First-principles data

Within PBEsol, monoclinic ZrO$_2$, space group P21/c, doped with lithium (6.25% of cation sites) and containing 4.69% compensating oxygen vacancies (σ = 0, single SQS configuration, Zr$_{30}$Li$_2$O$_{61}$) (remark: not checked against measurements) is found to have an average ion-clamped dielectric constant ε$_∞$ of 5.07.
polar orthorhombic HfO$_2$ (space group Pca2_1) with 3.12% of the cations replaced by Al and 3.12% by Ta (σ = 0, single SQS configuration, Hf$_{30}$AlTaO$_{64}$) was studied in LDA (remark: not checked against measurements), where its average ion-clamped dielectric constant ε$_∞$ equals 5.16.
Within PBEsol, tetragonal (P42/nmc) HfO$_2$ co-doped with Gd on 6.25% and Ti on 3.12% of the cation sites, with compensating vacancies on 1.56% of the O sites (σ = 0, single SQS configuration, Hf$_{29}$Gd$_2$TiO$_{63}$) (remark: not checked against measurements) is found to have an average ion-clamped dielectric constant ε$_∞$ of 5.16.
tetragonal HfO$_2$:Si (P42/nmc, Si at 6.25% of cations) (polar-phase (111) in-plane lattice, ε$_∥$ = +3%, this phase in its lowest-energy epitaxial orientation, single quasirandom Hf$_{30}$Si$_2$O$_{64}$ supercell) was studied in LDA (remark: not checked against measurements; the tetragonal cell is distorted, and is tetragonal only on average), where its average ion-clamped dielectric constant ε$_∞$ equals 5.00.
monoclinic ZrO$_2$, space group P21/c, doped with gadolinium (6.25% of cation sites) and containing 1.56% compensating oxygen vacancies (σ = 0, single SQS configuration, Zr$_{30}$Gd$_2$O$_{63}$) was studied in r2SCAN (remark: not checked against measurements), where its average ion-clamped dielectric constant ε$_∞$ equals 4.77.
Within LDA, tetragonal (P42/nmc) ZrO2 with N on 3.12% of the anion sites and compensating vacancies on 1.56% of the O sites (clamped to the polar phase's (111) plane at +2% biaxial strain, in its own lowest orientation, Zr32O61N2 cell) (remark: not checked against measurements; the tetragonal cell is distorted, and is tetragonal only on average) is found to have an average ion-clamped dielectric constant ε$_∞$ of 5.62.
tetragonal (P42/nmc) Hf0.5Zr0.5O2 with Yb on 18.8% of the cation sites and compensating vacancies on 4.69% of the O sites (stress-free, one quasi-random Hf13Zr13Yb6O61 cell) was studied in HSE06 (remark: not checked against measurements; the tetragonal cell is distorted, and is tetragonal only on average; nearer to cubic than to tetragonal), where its average ion-clamped dielectric constant ε$_∞$ equals 4.39.
Within LDA, P21/c HfO$_2$ co-doped with 3.12% Al on the cation sublattice and 1.56% F on the anion sublattice (σ = 0, single SQS configuration, Hf$_{31}$AlO$_{63}$F) (remark: not checked against measurements) is found to have an average ion-clamped dielectric constant ε$_∞$ of 4.90.
Within r2SCAN+rVV10, monoclinic (P21/c) ZrO2 with Lu on 18.8% of the cation sites and compensating vacancies on 4.69% of the O sites (stress-free, one quasi-random Zr26Lu6O61 cell) (remark: not checked against measurements; the monoclinic phase is strongly distorted) is found to have an average ion-clamped dielectric constant ε$_∞$ of 4.65.
tetragonal (P42/nmc) ZrO2 with Y on 12.5% of the cation sites and compensating vacancies on 3.12% of the O sites, with the dopants clustered on neighbouring sites (Zr$_{28}$Y$_4$O$_{62}$ periodic cell, no epitaxial constraint, relaxed lattice) was studied in PBEsol, where its average ion-clamped dielectric constant ε$_∞$ equals 5.40.
Within HSE06, polar orthorhombic ZrO$_2$ (space group Pca2_1) with 12.5% of the cations replaced by Sc and 12.5% by Nb (σ = 0, single SQS configuration, Zr$_{24}$Sc$_4$Nb$_4$O$_{64}$) (remark: not checked against measurements) is found to have an average ion-clamped dielectric constant ε$_∞$ of 4.78.
Within r2SCAN+rVV10, charge-compensated La/Ti co-doped polar orthorhombic HfO$_2$ (Pca2_1) with La on 12.5% and Ti on 6.25% of cation sites and vacancies on 3.12% of O sites (σ = 0, single SQS configuration, Hf$_{26}$La$_4$Ti$_2$O$_{62}$) (remark: not checked against measurements; the polar phase is strongly distorted) is found to have an average ion-clamped dielectric constant ε$_∞$ of 4.75.
Within LDA, Hf$_{0.5}$Zr$_{0.5}$O$_2$:La,Gd (P21/c monoclinic), La on 3.12% and Gd on 3.12% of cation sites, compensating vacancies on 1.56% of O sites (σ = 0, single SQS configuration, Hf$_{15}$Zr$_{15}$LaGdO$_{63}$) (remark: not checked against measurements) is found to have an average ion-clamped dielectric constant ε$_∞$ of 5.10.
Al-doped tetragonal (P42/nmc) ZrO$_2$ with Al on 6.25% of cation sites and compensating vacancies on 1.56% of O sites (σ = 0, single SQS configuration, Zr$_{30}$Al$_2$O$_{63}$) was studied in r2SCAN+rVV10 (remark: not checked against measurements), where its average ion-clamped dielectric constant ε$_∞$ equals 4.97.
Within r2SCAN, monoclinic (P21/c) Hf0.5Zr0.5O2 with Ti on 25% of the cation sites (stress-free, one quasi-random Hf12Zr12Ti8O64 cell) (remark: not checked against measurements) is found to have an average ion-clamped dielectric constant ε$_∞$ of 5.14.
Within r2SCAN+rVV10, tetragonal (P42/nmc) Hf0.5Zr0.5O2 with Sr on 3.12% of the cation sites and compensating vacancies on 1.56% of the O sites (clamped to the polar phase's (001) plane at +1% biaxial strain, in its own lowest orientation, one quasi-random Zr16Hf15SrO63 cell) (remark: not checked against measurements; the tetragonal cell is distorted, and is tetragonal only on average) is found to have an average ion-clamped dielectric constant ε$_∞$ of 4.77.
Within r2SCAN, monoclinic (P21/c) Hf0.5Zr0.5O2 with Ba on 3.12% of the cation sites and compensating vacancies on 1.56% of the O sites (stress-free, one quasi-random Zr16Hf15BaO63 cell) (remark: not checked against measurements) is found to have an average ion-clamped dielectric constant ε$_∞$ of 4.69.
ZrO$_2$:La,Gd (P21/c monoclinic), La on 3.12% and Gd on 3.12% of cation sites, compensating vacancies on 1.56% of O sites (σ = 0, single SQS configuration, Zr$_{30}$LaGdO$_{63}$) was studied in r2SCAN (remark: not checked against measurements), where its average ion-clamped dielectric constant ε$_∞$ equals 4.80.
Within LDA, charge-compensated La/Si co-doped polar orthorhombic ZrO$_2$ (Pca2_1) with La on 6.25% and Si on 3.12% of cation sites and vacancies on 1.56% of O sites (σ = 0, single SQS configuration, Zr$_{29}$La$_2$SiO$_{63}$) (remark: not checked against measurements; the polar phase is strongly distorted; the cell is held, and may deform if free) is found to have an average ion-clamped dielectric constant ε$_∞$ of 5.37.
Nd-doped tetragonal (P42/nmc) HfO$_2$ with Nd on 6.25% of cation sites and compensating vacancies on 1.56% of O sites (polar-phase (111) in-plane lattice, ε$_∥$ = +2%, this phase in its lowest-energy epitaxial orientation, single quasirandom Hf$_{30}$Nd$_2$O$_{63}$ supercell) was studied in LDA (remark: not checked against measurements; the tetragonal cell is distorted, and is tetragonal only on average), where its average ion-clamped dielectric constant ε$_∞$ equals 5.09.
La-doped tetragonal (P42/nmc) HfO$_2$ with La on 6.25% of cation sites and compensating vacancies on 1.56% of O sites (polar-phase (111) in-plane lattice, ε$_∥$ = -3%, this phase in its lowest-energy epitaxial orientation, single quasirandom Hf$_{30}$La$_2$O$_{63}$ supercell) was studied in PBEsol (remark: not checked against measurements; the tetragonal cell is distorted, and is tetragonal only on average), where its average ion-clamped dielectric constant ε$_∞$ equals 5.14.
Within r2SCAN, charge-compensated La/Sc co-doped polar orthorhombic Hf$_{0.5}$Zr$_{0.5}$O$_2$ (Pca2_1) with La on 6.25% and Sc on 6.25% of cation sites and vacancies on 3.12% of O sites (σ = 0, single SQS configuration, Hf$_{14}$Zr$_{14}$La$_2$Sc$_2$O$_{62}$) (remark: not checked against measurements; the polar phase is strongly distorted) is found to have an average ion-clamped dielectric constant ε$_∞$ of 4.78.
the P21/c monoclinic phase of ZrO$_2$ with Lu dopants on 6.25% of cation sites and Ta co-dopants on 6.25% (σ = 0, single SQS configuration, Zr$_{28}$Lu$_2$Ta$_2$O$_{64}$) was studied in r2SCAN (remark: not checked against measurements), where its average ion-clamped dielectric constant ε$_∞$ equals 4.85.
polar orthorhombic (Pca21) Hf0.25Zr0.75O2 with Ba on 6.25% of the cation sites and compensating vacancies on 3.12% of the O sites (stress-free, one quasi-random Zr23Hf7Ba2O62 cell) was studied in LDA (remark: not checked against measurements), where its average ion-clamped dielectric constant ε$_∞$ equals 5.35.
Within r2SCAN, polar orthorhombic (Pca21) ZrO$_2$ with Yb on 6.25% of the cation sites and compensating vacancies on 1.56% of the O sites (σ = 0, single SQS configuration, Zr$_{30}$Yb$_2$O$_{63}$) (remark: not checked against measurements) is found to have an average ion-clamped dielectric constant ε$_∞$ of 4.95.
Within r2SCAN+rVV10, tetragonal ZrO$_2$:Ce (P42/nmc, Ce at 12.5% of cations) (polar-phase (111) in-plane lattice, ε$_∥$ = 0%, this phase in its lowest-energy epitaxial orientation, single quasirandom Zr$_{28}$Ce$_4$O$_{64}$ supercell) (remark: not checked against measurements) is found to have an average ion-clamped dielectric constant ε$_∞$ of 5.35.
Within LDA, monoclinic (P21/c) Hf0.5Zr0.5O2 with Al on 3.12% of the cation sites and F on 1.56% of the anion sites (stress-free, one quasi-random Zr16Hf15AlO63F cell) (remark: not checked against measurements) is found to have an average ion-clamped dielectric constant ε$_∞$ of 5.06.
Within PBEsol, the polar o-phase of HfO$_2$ (space group Pca2_1) doped with W at 6.25% of cation sites and charge-balanced by vacancies on 3.12% of cation sites (σ = 0, single SQS configuration, Hf$_{29}$W$_2$O$_{64}$) (remark: not checked against measurements) is found to have an average ion-clamped dielectric constant ε$_∞$ of 5.28.
Within r2SCAN+rVV10, polar orthorhombic (Pca21) Hf$_{0.5}$Zr$_{0.5}$O$_2$ with Mg on 6.25% of the cation sites and compensating vacancies on 3.12% of the O sites (σ = 0, single SQS configuration, Hf$_{15}$Zr$_{15}$Mg$_2$O$_{62}$) (remark: not checked against measurements) is found to have an average ion-clamped dielectric constant ε$_∞$ of 4.75.
monoclinic ZrO$_2$, space group P21/c, doped with calcium (3.12% of cation sites) and containing 1.56% compensating oxygen vacancies (σ = 0, single SQS configuration, Zr$_{31}$CaO$_{63}$) was studied in HSE06 (remark: not checked against measurements), where its average ion-clamped dielectric constant ε$_∞$ equals 4.45.
tetragonal (P42/nmc) Hf0.5Zr0.5O2 with Ga on 6.25% of the cation sites and compensating vacancies on 1.56% of the O sites (clamped to the polar phase's (111) plane at +1% biaxial strain, in its own lowest orientation, one quasi-random Hf15Zr15Ga2O63 cell) was studied in r2SCAN (remark: not checked against measurements; the tetragonal cell is distorted, and is tetragonal only on average), where its average ion-clamped dielectric constant ε$_∞$ equals 4.81.
Within LDA, tetragonal (P42/nmc) HfO2 with Ba on 9.38% of the cation sites and compensating vacancies on 4.69% of the O sites (stress-free, one quasi-random Hf29Ba3O61 cell) (remark: not checked against measurements; the tetragonal cell is distorted, and is tetragonal only on average) is found to have an average ion-clamped dielectric constant ε$_∞$ of 5.06.